Computed values

clean GaAs(110), N atom (bonded to 2 H and N) of intact adsorbed N2H4, coverage 0.74 per nm² / PBEsol ΔSCF on r²SCAN+rVV10 geometries (remark: not checked against measurements) / N 1s core-electron binding energy shift (ΔCEBE) relative to N bound to 2 H and N in an isolated N2H4 molecule -0.66 eV
wurtzite GaN, defect pair of a Si-for-Ga substitution and a Zn-for-Ga substitution, charge 0, atom: N with 1 Si at 1.74 Å, 2 Ga at 1.96 to 1.97 Å and 1 Zn at 2.10 Å, 1.7 Å from the defect / r²SCAN ΔSCF (remark: such values missed their lab check) / ΔEB(N 1s) relative to the perfect crystal 0.05 eV / N 1s BE shift due to initial-state effects, relative to the perfect lattice -0.10 eV / final-state term of the N 1s CLS (referenced to the defect-free bulk) 0.15 eV
monoclinic HfO2(001) hydroxylated to 7.6 bridged OH groups/nm², N atom (in C11H24HfN3; bonded to 2 C and Hf; accepting an H bond from O) of reacted HfCp(NMe2)3 (turned into C11H24HfN3 (with H from the slab, on Hf and O)), coverage 0.95 per nm² / r²SCAN ΔSCF on r²SCAN+rVV10 geometries (remark: not checked against measurements; other products may be lower) / core-level N 1s binding-energy shift relative to N bonded to 2 C and Hf in gaseous HfCp(NMe2)3, a mean over 3 such atoms 0.51 eV / initial-state N 1s binding energy shift vs. N bonded to 2 C and Hf in gas-phase HfCp(NMe2)3, mean of 3 such atoms 1.42 eV / screening part of the nitrogen 1s chemical shift, ref. N bound to 2 C and Hf in gaseous (C5H5)Hf(NMe2)3, averaged over 3 such atoms -0.91 eV
bare monoclinic ZrO2(-111), N atom (bonded to 2 C and Ta; one of 3 alike) of intact adsorbed Ta(NMe2)5, coverage 0.75 per nm² / r²SCAN ΔSCF on r²SCAN+rVV10 geometries (remark: not checked against measurements; partly dissociated, with a bond stretched by over 18%) / nitrogen 1s core-level binding-energy shift relative to N bonded to 2 C and Ta in gaseous Ta[N(CH3)2]5, mean of 5 atoms of this kind 0.24 eV / initial-state part of the N 1s shift relative to N bonded to 2 C and Ta in gaseous Ta(NMe2)5, a mean over 5 such atoms 1.27 eV / ΔEFS(N 1s) relative to N bonded to 2 C and Ta in gaseous Ta(NMe2)5, mean over 5 such atoms -1.03 eV
Si3N4/GaN (polar faces), N atom (bonded to 4 Ga at 1.92 to 1.97 Å; 3.2 Å from the defect's centre; 6.0 Å into the GaN from the interface at the N face (000-1) of GaN) at an N vacancy (charge +1; 6.0 Å into the GaN from the interface at the N face (000-1) of GaN) in a stack / r²SCAN ΔSCF on HSE06 geometries (remark: atoms' shifts narrowly missed their lab check; one small model of the interface) / ΔBE(N 1s) vs. the interior average of defect-free GaN 0.41 eV